unsupported (10-10) nanosheet of 6 cation layers taken from the wurtzite polymorph of ZnO (P6_3mc), 2×1 cell, bare, 1 Mg_Zn per 34 Å² cell, dopants in the outermost cation layer by r2SCAN+rVV10 (remark: not checked against measurements) => mean effective coordination number of Mg 3.9, mean bond length of Mg 1.936 Å, mean Bader charge of Mg 1.66 e, mean change in the bond vectors far from the dopants 0.00 Å